crystal & symmetry & case & functional & remark & result \\
\hline
(001) K$_3$Ho(PO$_4$)$_2$ surface & P2$_1$/m & outermost layer O, subsurface K & r2SCAN meta-GGA & - & surface energy 0.68 J/m2 \\
AuMn3N(111) slab & No. 221 & outermost layer a half-occupied layer of N, subsurface Mn3Au & r2SCAN meta-GGA & - & work function 4.60 eV \\
KNa$_2$BO$_3$ & Pmmn & Si on the B site (Si$_\text{B}$) & r2SCAN with HSE06 band edges & - & zero phonon line (hole capture at charge 0) 2.34 eV; relaxation energy (hole capture at charge 0) 1.78 eV; mean phonon energy (hole capture at charge 0) 56 meV; lower bound on the Huang Rhys factor (hole capture at charge 0) 31.7; classical barrier to nonradiative capture (hole capture at charge 0) 0.05 eV \\
(001) La$_2$Mg$_4$IrPd surface & Amm2 & outermost layer half a plane of La, subsurface 2 Mg and Ir and, on the other side, outermost layer half a plane of La, subsurface La, 2 Mg and Pd & r2SCAN meta-GGA & - & mean surface energy 0.91 J/m²; mean tensile surface stress averaged over directions 1.0 N/m \\
CaNi$_4$Sn$_2$ & I4/mcm & dilute Pd solute & r2SCAN meta-GGA & it replaces Ni & heat of solution at saturation 0.42 eV; change of volume 6.3 Å³ per solute atom \\
KAuF$_6$ (potassium hexafluoroaurate) & R$\bar{3}$m & (10$\bar{1}$0) facet, outermost layer F, subsurface 2 F and KAu & r2SCAN meta-GGA & - & surface energy 0.13 J/m2 \\
Pt2PdAl & Fmmm & (001) surface, ending in half a plane of PtPd over PtAl & r2SCAN meta-GGA & - & outer atoms move out from slab middle (Pt) -0.37 Å; outer atoms move out from slab middle (Pd) -0.23 Å \\
Y$_3$CuSiS$_7$ & P6$_3$ & Si-on-Cu antisite (Si$_\text{Cu}$) & r2SCAN with HSE06 band edges & further charges may be stable & zero phonon line (hole capture at charge +1) 1.60 eV; relaxation energy (hole capture at charge +1) 0.39 eV; mean phonon energy (hole capture at charge +1) 38 meV; lower bound on the Huang Rhys factor (hole capture at charge +1) 10.2; classical barrier to nonradiative capture (hole capture at charge +1) 0.92 eV; emission peak if radiative (hole capture at charge +1) 1.20 eV \\
(101) La$_7$GdO$_{12}$ surface & I2$_1$2$_1$2$_1$ & outermost layer La$_3$GdO$_6$, subsurface O, from the bulk band edges & HSE06 hybrid DFT & - & electron affinity 0.23 eV \\
Ca2V2O7(O2) & C2/c & (001) surface, ending in O over O, from the bulk band edges & r2SCAN meta-GGA & - & electron affinity 5.04 eV \\
K$_3$P (potassium phosphide) & P6$_3$/mmc & (10$\bar{1}$1) facet, outermost layer K, subsurface 2 K & r2SCAN+rVV10 & - & surface energy 0.32 J/m2 \\
Mg(OH)F (magnesium hydroxyfluoride) & Pnma & (100) facet, outermost layer F, subsurface Mg & r2SCAN meta-GGA & - & outer atoms move out from slab middle (F) -0.06 Å \\
CuHg2BSe4 & I-4 & (102) surface, ending in half a plane of Se over CuHg2BSe and, on the other side, ending in half a plane of Se over 2 Se & r2SCAN meta-GGA & - & mean surface energy 0.34 J/m²; mean tensile surface stress averaged over directions 0.2 N/m \\
BaZn$_2$Si$_2$O$_7$ & Cmcm & Al on the Si site (Al$_\text{Si}$) & r2SCAN with HSE06 band edges & further charges may be stable & unpaired electrons (charge 0) 1; unpaired electrons (charge -1) 0.00 \\
Cu$_2$ZnSiSeS$_3$ & Pmn2$_1$ & random alloy & HSE06 hybrid DFT & - & theoretical band gap with spin-orbit coupling 2.39 eV; theoretical gap bowing 0.12 eV \\
(001) Ta$_3$S$_5$ surface & P1 & outermost layer S, subsurface S, Ta and S & r2SCAN meta-GGA & - & work function 5.08 eV \\